compound, symmetry, case, functional, remark, specific surface energy [J m⁻²]
BaMgPd, P4/nmm, (001) surface plane, DFT (PBEsol), -, 0.26
Y₅TaWO₁₂, P-1, (02-1) surface plane, DFT (r2SCAN), -, 1.15
W₂AlB₂, Pmmn, (001) surface plane, DFT (r2SCAN), -, 1.99
HgBe3I6, R-3, (0001) surface, r²SCAN+rVV10, -, 0.21
MgHgTe2, R-3m, (11-20) surface, r²SCAN+rVV10, -, 0.30
AgBi₅Nb₄O₁₈, Pmc2₁, (100) surface plane, DFT (r2SCAN), -, 1.00
V24Si24SbAs22Te, Cm, (001) surface, DFT (r2SCAN), -, 0.73
Na₃TaO₄, Pmn2₁, (230) surface plane, DFT (r2SCAN), -, 0.43
Ti₂CrC₃, P6₃/mmc, (10-14) surface plane, DFT (r2SCAN), -, 2.74
Ti₆C₅F, P-3m1, (0001) surface plane, DFT (r2SCAN), -, 0.01
Ca₁₂Mg₆Sb₄As₂S₉, C2/m, (001) surface plane, r²SCAN+rVV10, -, 0.71
Ba4Sb2Te, I-42d, (310) surface, DFT (r2SCAN), -, 0.55
Ni₆Ge₂B, P-62m, "(20-21) surface plane, no spin", DFT (r2SCAN), -, 1.86
Bi₂PdO₄, P4/ncc, (110) surface plane, DFT (r2SCAN), -, 0.64
MnP-type IrSi, Pnma, (010) surface, r²SCAN+rVV10, -, 2.36
Fe13Ir3, P4/mmm, (112) surface, DFT (r2SCAN), -, 2.68
NdAl₃C₃, R3m, (10-17) surface plane, r²SCAN+rVV10, may be polar, 1.81
clinopyroxene CaMgSi₂O₆, -, (11-1) surface plane, DFT (r2SCAN), -, 1.22
AcRhSi₃, C2/m, (31-4) surface plane, DFT (r2SCAN), -, 1.11
ordered ScHf₀.₇₅Zr₀.₂₅Fe₄, R3m, (11-20) surface plane, DFT (r2SCAN), -, 2.43
Si₅O₄N₄, Pca2₁, (010) surface plane, DFT (r2SCAN), -, 2.68
Mg₄BeGa₄, C2/m, (110) surface plane, DFT (r2SCAN), -, 0.83
LaRu₂AsN, Cmcm, (112) surface plane, DFT (r2SCAN), -, 1.11
Ba3CaLa2Fe6O16, P4mm, (111) surface, r²SCAN+U, -, 1.15